DFT results

Co<sub>2</sub>AlSi<sub>2</sub> (cobalt aluminum silicide) (P-3m1), (10-10) biaxial strain, ε = +1.5%; HSE06; DOS within ~0.2 eV of E<sub>F</sub>: 0.220 states/eV per atom; energy relative to the unstrained structure: 7.320 meV per atom; ⟨σ<sub>∥</sub>⟩ (tension positive): 6.390 GPa
SiSn (R-3m), +0.5% uniaxial strain along [0001]; HSE06; DOS within ~0.2 eV of E<sub>F</sub>: 0.116 states/eV per atom
intermetallic HfVW (P3m1), same cell size and shape as TiVW; WC; DOS within ~0.2 eV of E<sub>F</sub>: 1.110 states/eV per atom; Fermi-surface average of v<sub>F</sub>: 3.316 10⁵ m/s
intermetallic MoRu<sub>2</sub>Ag (P4/mmm); LDA; DOS within ~0.2 eV of E<sub>F</sub>: 1.265 states/eV per atom; Fermi-surface average of v<sub>F</sub>: 3.804 10⁵ m/s
intermetallic Mo<sub>6</sub>RhAl (Pm-3); vdW-DF-cx (remark: doubtful: the average over energy may be far from the value at the Fermi level itself, and can even change the other way); DOS within ~0.2 eV of E<sub>F</sub>: 0.989 states/eV per atom
YRu2B2 (I4/mmm); r2SCAN; DOS within ~0.2 eV of E<sub>F</sub>: 0.386 states/eV per atom; shear modulus (VRH average): 58.22 GPa; Hill-averaged Young's modulus: 151.6 GPa; C11: 277.6 GPa; C12: 111.5 GPa; C13: 53.59 GPa
GaZn<sub>2</sub>Ge (gallium zinc germanide) (R3m), same cell size and shape as GaAl<sub>2</sub>Ge; PBEsol; DOS within ~0.2 eV of E<sub>F</sub>: 0.400 states/eV per atom; Fermi-surface average of v<sub>F</sub>: 10.81 10⁵ m/s; Drude ħω_p (rms average over x, y and z): 8.699 eV; bare in-plane plasma frequency ω<sub>p</sub>,ab: 7.897 eV; c-axis Drude plasma frequency: 10.11 eV; direction-averaged ρλ: 7.785 10⁻¹⁶ Ω m²
intermetallic Cr<sub>5</sub>Ru<sub>3</sub> (P4/mmm); LDA; DOS within ~0.2 eV of E<sub>F</sub>: 1.326 states/eV per atom